Simulation summary

IrRuSbTeS2 (space group P2_1), neutral S-site vacancy (VS), sulfur-rich environment by r2SCAN+rVV10 → ΔEf 3.62 eV
BiCsTe2 (space group R-3m), neutral Te-site vacancy (VTe), tellurium-rich environment by r2SCAN+rVV10 → ΔEf 2.41 eV
HfTi2N2 (space group Immm), neutral N vacancy, N-rich by r2SCAN → ΔEf 4.44 eV
Al2RhMn (space group I4/mmm), neutral Mn-site vacancy (VMn), manganese-rich environment by r2SCAN → ΔEf 0.12 eV
ordered CdTe0.25Se0.25S0.5 (space group I-42m), neutral Cd-site vacancy (VCd), cadmium-rich environment by r2SCAN+rVV10 → ΔEf 3.29 eV
Nb2BN (space group Cmcm), neutral N vacancy, N-rich by r2SCAN → ΔEf 2.82 eV
Hf3SiN (space group Cmcm), neutral N-site vacancy (VN), nitrogen-rich environment by r2SCAN → ΔEf 4.41 eV
Ba7Cd2Te8 (space group R-3m), neutral Cd vacancy, Cd-rich by r2SCAN+rVV10 → ΔEf 0.06 eV
Al14Ga8MnMg2Sr8Li7N31 (space group P1), neutral Ga-site vacancy (VGa), gallium-rich environment by r2SCAN → ΔEf 1.21 eV
Ni5Co12Sc7 (space group P-43m), neutral Ni-site vacancy (VNi), nickel-rich environment by r2SCAN → ΔEf 1.55 eV
Be3BaO4 (space group P-62c), neutral Be-site vacancy (VBe), beryllium-rich environment by r2SCAN → ΔEf 8.34 eV
corundum-type In2O3 (space group R-3c), neutral O vacancy, O-rich by r2SCAN → ΔEf 4.19 eV